Relaxed structures from a DFT study of CH3CH(CH2)CH3 adsorbed on Al-terminated NiAl(100)

They can include metastable forms and reference structures, such as a clean host or a free molecule. Learned potentials proposed many of the starting structures, and made any amorphous part.

A slab (Al48C4H9Ni36), relaxed in rev-vdW-DF2 with the first 48 atoms held:
97
Lattice="10.3862 0 0 -3.9947 9.5872 0 0 0 27.5" pbc="T T F"
Al 1.997 0.4 6
Al 5.992 1.198 6
Al -0.399 1.997 6
Al 3.595 2.796 6
Al 7.59 3.595 6
Al 1.198 4.394 6
Al 5.193 5.193 6
Al -1.198 5.992 6
Al 2.796 6.791 6
Al 6.791 7.59 6
Al 0.399 8.389 6
Al 4.394 9.188 6
Ni 0 0 7.44
Ni 3.995 0.799 7.44
Ni 7.989 1.598 7.44
Ni 1.598 2.397 7.44
Ni 5.593 3.196 7.44
Ni -0.799 3.995 7.44
Ni 3.196 4.794 7.44
Ni 7.19 5.593 7.44
Ni 0.799 6.392 7.44
Ni 4.794 7.19 7.44
Ni -1.598 7.989 7.44
Ni 2.397 8.788 7.44
Al 1.997 0.4 8.881
Al 5.992 1.198 8.881
Al -0.399 1.997 8.881
Al 3.595 2.796 8.881
Al 7.59 3.595 8.881
Al 1.198 4.394 8.881
Al 5.193 5.193 8.881
Al -1.198 5.992 8.881
Al 2.796 6.791 8.881
Al 6.791 7.59 8.881
Al 0.399 8.389 8.881
Al 4.394 9.188 8.881
Ni 0 0 10.321
Ni 3.995 0.799 10.321
Ni 7.989 1.598 10.321
Ni 1.598 2.397 10.321
Ni 5.593 3.196 10.321
Ni -0.799 3.995 10.321
Ni 3.196 4.794 10.321
Ni 7.19 5.593 10.321
Ni 0.799 6.392 10.321
Ni 4.794 7.19 10.321
Ni -1.598 7.989 10.321
Ni 2.397 8.788 10.321
Al 1.972 0.391 11.774
Al 5.993 1.193 11.785
Al -0.409 1.983 11.772
Al 3.598 2.8 11.76
Al 7.592 3.568 11.774
Al 1.202 4.399 11.757
Al 5.194 5.215 11.777
Al -1.195 5.996 11.76
Al 2.804 6.803 11.771
Al 6.786 7.589 11.784
Al 0.419 8.398 11.777
Al 4.393 9.186 11.793
Ni 3.938 0.816 13.23
Ni 1.597 2.411 13.204
Ni 5.577 3.224 13.245
Ni -0.785 3.999 13.205
Ni 3.194 4.786 13.237
Ni 7.228 5.546 13.229
Ni 0.793 6.386 13.236
Ni -1.566 7.986 13.245
Ni 7.997 1.544 13.319
Ni 4.776 7.247 13.341
Ni 2.456 8.794 13.343
Ni 6.339 9.572 13.319
Al 1.961 0.403 14.62
Al 5.933 1.227 14.592
Al -0.371 2.038 14.603
Al 3.574 2.806 14.624
Al 7.608 3.563 14.62
Al 1.192 4.384 14.625
Al 5.212 5.213 14.6
Al -1.181 5.976 14.623
Al 2.765 6.743 14.579
Al 6.84 7.544 14.591
Al 0.41 8.412 14.599
Al 4.403 9.201 14.846
H 3.109 7.263 16.574
C 4.333 9.069 16.864
H 7.927 0.44 17.235
H 5.38 9.021 17.213
C 3.527 7.896 17.436
H 5.237 6.56 17.64
H 1.659 9.009 17.59
C 4.383 6.919 18.237
C 2.29 8.347 18.206
H 1.677 7.49 18.528
H 3.801 6.044 18.565
H 4.788 7.422 19.131
H 2.593 8.914 19.102

A slab (Al48C4H9Ni36), relaxed in rev-vdW-DF2 with the first 48 atoms held:
97
Lattice="10.3862 0 0 -3.9947 9.5872 0 0 0 27.5" pbc="T T F"
Al 1.997 0.4 6
Al 5.992 1.198 6
Al -0.399 1.997 6
Al 3.595 2.796 6
Al 7.59 3.595 6
Al 1.198 4.394 6
Al 5.193 5.193 6
Al -1.198 5.992 6
Al 2.796 6.791 6
Al 6.791 7.59 6
Al 0.399 8.389 6
Al 4.394 9.188 6
Ni 0 0 7.44
Ni 3.995 0.799 7.44
Ni 7.989 1.598 7.44
Ni 1.598 2.397 7.44
Ni 5.593 3.196 7.44
Ni -0.799 3.995 7.44
Ni 3.196 4.794 7.44
Ni 7.19 5.593 7.44
Ni 0.799 6.392 7.44
Ni 4.794 7.19 7.44
Ni -1.598 7.989 7.44
Ni 2.397 8.788 7.44
Al 1.997 0.4 8.881
Al 5.992 1.198 8.881
Al -0.399 1.997 8.881
Al 3.595 2.796 8.881
Al 7.59 3.595 8.881
Al 1.198 4.394 8.881
Al 5.193 5.193 8.881
Al -1.198 5.992 8.881
Al 2.796 6.791 8.881
Al 6.791 7.59 8.881
Al 0.399 8.389 8.881
Al 4.394 9.188 8.881
Ni 0 0 10.321
Ni 3.995 0.799 10.321
Ni 7.989 1.598 10.321
Ni 1.598 2.397 10.321
Ni 5.593 3.196 10.321
Ni -0.799 3.995 10.321
Ni 3.196 4.794 10.321
Ni 7.19 5.593 10.321
Ni 0.799 6.392 10.321
Ni 4.794 7.19 10.321
Ni -1.598 7.989 10.321
Ni 2.397 8.788 10.321
Al 5.2 5.188 11.745
Al 1.995 0.402 11.793
Al 5.974 1.19 11.781
Al -0.402 2 11.783
Al 3.584 2.781 11.774
Al 7.6 3.589 11.77
Al 1.195 4.372 11.775
Al -1.198 6.012 11.781
Al 2.79 6.795 11.751
Al 6.801 7.606 11.773
Al 0.395 8.392 11.783
Al 4.413 9.199 11.776
Ni 5.595 3.207 13.211
Ni 3.218 4.807 13.187
Ni 7.181 5.587 13.213
Ni 0.821 6.371 13.232
Ni 4.787 7.164 13.184
Ni 2.425 8.776 13.237
Ni 0.054 0.021 13.337
Ni 3.943 0.784 13.32
Ni 7.937 1.592 13.284
Ni 1.6 2.341 13.339
Ni -0.816 4.046 13.284
Ni -1.607 8.044 13.321
Al 5.952 1.191 14.63
Al -0.457 2.035 14.572
Al 3.621 2.846 14.593
Al 7.56 3.615 14.628
Al 1.232 4.392 14.594
Al 5.189 5.196 14.62
Al -1.207 6.033 14.63
Al 2.819 6.775 14.616
Al 6.75 7.548 14.592
Al 0.45 8.354 14.61
Al 4.413 9.156 14.599
Al 2.007 0.396 14.843
H 0.062 1.692 16.553
C 1.859 0.458 16.859
H 2.822 0.836 17.246
H -2.212 8.998 17.201
C 0.698 1.288 17.42
H 1.832 3.148 17.528
H 5.734 9.187 17.668
C 10.102 0.461 18.245
C 1.165 2.538 18.16
H 0.316 3.167 18.471
H 9.236 1.062 18.566
H 0.219 0.069 19.143
H 1.732 2.249 19.06

A slab (Al48C4H9Ni36), relaxed in rev-vdW-DF2 with the first 48 atoms held:
97
Lattice="10.3862 0 0 -3.9947 9.5872 0 0 0 27.5" pbc="T T F"
Al 1.997 0.4 6
Al 5.992 1.198 6
Al -0.399 1.997 6
Al 3.595 2.796 6
Al 7.59 3.595 6
Al 1.198 4.394 6
Al 5.193 5.193 6
Al -1.198 5.992 6
Al 2.796 6.791 6
Al 6.791 7.59 6
Al 0.399 8.389 6
Al 4.394 9.188 6
Ni 0 0 7.44
Ni 3.995 0.799 7.44
Ni 7.989 1.598 7.44
Ni 1.598 2.397 7.44
Ni 5.593 3.196 7.44
Ni -0.799 3.995 7.44
Ni 3.196 4.794 7.44
Ni 7.19 5.593 7.44
Ni 0.799 6.392 7.44
Ni 4.794 7.19 7.44
Ni -1.598 7.989 7.44
Ni 2.397 8.788 7.44
Al 1.997 0.4 8.881
Al 5.992 1.198 8.881
Al -0.399 1.997 8.881
Al 3.595 2.796 8.881
Al 7.59 3.595 8.881
Al 1.198 4.394 8.881
Al 5.193 5.193 8.881
Al -1.198 5.992 8.881
Al 2.796 6.791 8.881
Al 6.791 7.59 8.881
Al 0.399 8.389 8.881
Al 4.394 9.188 8.881
Ni 0 0 10.321
Ni 3.995 0.799 10.321
Ni 7.989 1.598 10.321
Ni 1.598 2.397 10.321
Ni 5.593 3.196 10.321
Ni -0.799 3.995 10.321
Ni 3.196 4.794 10.321
Ni 7.19 5.593 10.321
Ni 0.799 6.392 10.321
Ni 4.794 7.19 10.321
Ni -1.598 7.989 10.321
Ni 2.397 8.788 10.321
Al 1.976 0.391 11.777
Al 5.996 1.199 11.786
Al -0.409 1.986 11.771
Al 3.593 2.791 11.76
Al 7.589 3.575 11.776
Al 1.196 4.389 11.756
Al 5.192 5.219 11.775
Al -1.2 5.988 11.759
Al 2.808 6.804 11.772
Al 6.789 7.597 11.784
Al 0.426 8.398 11.773
Al 4.394 9.191 11.793
Ni 3.955 0.8 13.245
Ni 1.602 2.399 13.236
Ni 5.556 3.24 13.238
Ni -0.792 4.006 13.235
Ni 3.183 4.786 13.203
Ni 7.206 5.572 13.243
Ni 0.803 6.377 13.206
Ni -1.539 7.974 13.225
Ni 8.002 1.544 13.345
Ni 4.791 7.249 13.323
Ni 2.449 8.797 13.317
Ni 6.328 9.585 13.339
Al 1.981 0.374 14.607
Al 5.938 1.235 14.59
Al -0.371 2.047 14.579
Al 3.576 2.81 14.624
Al 7.575 3.583 14.591
Al 1.207 4.402 14.626
Al 5.176 5.227 14.62
Al -1.176 5.984 14.623
Al 2.772 6.747 14.604
Al 6.856 7.567 14.591
Al 0.435 8.384 14.619
Al 4.379 9.18 14.849
H 9.64 1.551 16.591
C 4.529 9.264 16.865
H 5.095 8.364 17.163
H 3.515 9.137 17.284
C 9.181 0.936 17.443
H 7.344 2.113 17.414
H 0.729 0.013 17.84
C 8.174 1.875 18.1
C -0.022 0.63 18.359
H 8.643 2.822 18.411
H 0.47 1.552 18.706
H 7.74 1.393 18.991
H 10.019 0.068 19.241

A slab (Al48C4H9Ni36), relaxed in rev-vdW-DF2 with the first 48 atoms held:
97
Lattice="10.3862 0 0 -3.9947 9.5872 0 0 0 27.5" pbc="T T F"
Al 1.997 0.4 6
Al 5.992 1.198 6
Al -0.399 1.997 6
Al 3.595 2.796 6
Al 7.59 3.595 6
Al 1.198 4.394 6
Al 5.193 5.193 6
Al -1.198 5.992 6
Al 2.796 6.791 6
Al 6.791 7.59 6
Al 0.399 8.389 6
Al 4.394 9.188 6
Ni 0 0 7.44
Ni 3.995 0.799 7.44
Ni 7.989 1.598 7.44
Ni 1.598 2.397 7.44
Ni 5.593 3.196 7.44
Ni -0.799 3.995 7.44
Ni 3.196 4.794 7.44
Ni 7.19 5.593 7.44
Ni 0.799 6.392 7.44
Ni 4.794 7.19 7.44
Ni -1.598 7.989 7.44
Ni 2.397 8.788 7.44
Al 1.997 0.4 8.881
Al 5.992 1.198 8.881
Al -0.399 1.997 8.881
Al 3.595 2.796 8.881
Al 7.59 3.595 8.881
Al 1.198 4.394 8.881
Al 5.193 5.193 8.881
Al -1.198 5.992 8.881
Al 2.796 6.791 8.881
Al 6.791 7.59 8.881
Al 0.399 8.389 8.881
Al 4.394 9.188 8.881
Ni 0 0 10.321
Ni 3.995 0.799 10.321
Ni 7.989 1.598 10.321
Ni 1.598 2.397 10.321
Ni 5.593 3.196 10.321
Ni -0.799 3.995 10.321
Ni 3.196 4.794 10.321
Ni 7.19 5.593 10.321
Ni 0.799 6.392 10.321
Ni 4.794 7.19 10.321
Ni -1.598 7.989 10.321
Ni 2.397 8.788 10.321
Al 1.994 0.395 11.757
Al 5.99 1.226 11.773
Al -0.403 1.993 11.76
Al 3.604 2.811 11.772
Al 7.589 3.6 11.785
Al 1.224 4.403 11.774
Al 5.195 5.195 11.793
Al -1.218 5.983 11.776
Al 2.802 6.792 11.784
Al 6.784 7.578 11.77
Al 0.396 8.385 11.759
Al 4.394 9.166 11.777
Ni 0.001 0.007 13.236
Ni 3.981 0.796 13.205
Ni 8.005 1.567 13.246
Ni 1.598 2.382 13.204
Ni -0.743 3.978 13.232
Ni 0.77 6.396 13.244
Ni -1.591 7.997 13.236
Ni 2.359 8.836 13.227
Ni 5.584 3.249 13.318
Ni 3.249 4.811 13.321
Ni 7.133 5.586 13.343
Ni 4.813 7.133 13.339
Al 2.003 0.41 14.625
Al 5.974 1.23 14.62
Al -0.379 1.986 14.624
Al 3.566 2.756 14.604
Al 7.648 3.564 14.591
Al 1.235 4.391 14.62
Al -1.207 5.97 14.595
Al 2.749 6.839 14.591
Al 6.824 7.637 14.578
Al 0.383 8.405 14.623
Al 4.376 9.166 14.602
Al 5.188 5.179 14.847
H 6.494 7.116 16.57
C 5.242 5.33 16.864
H 4.193 5.424 17.197
H 5.599 4.361 17.255
C 6.087 6.477 17.432
H 7.93 5.316 17.522
H 4.417 7.851 17.701
C 7.334 5.986 18.162
C 5.275 7.459 18.272
H -2.409 6.824 18.475
H 5.888 8.313 18.602
H 7.042 5.418 19.06
H 4.878 6.95 19.166
